amorphous InGaZnO4 of low density (5.24 g/cm³), Zn atom (bonded to 4 O; 3.74 Å from the defect) at an O vacancy (charge 0; the missing O was bonded to 1 In, 2 Ga and 1 Zn; nearest metals Zn at 1.7 Å, Ga at 1.8 Å, Ga at 1.9 Å, In at 2.5 Å and Zn at 3.7 Å) / HSE06 on r2SCAN geometries (remark: such values missed their lab check; a learned potential made the glass) / ⁶⁷Zn quadrupolar coupling constant C_Q 23.3 MHz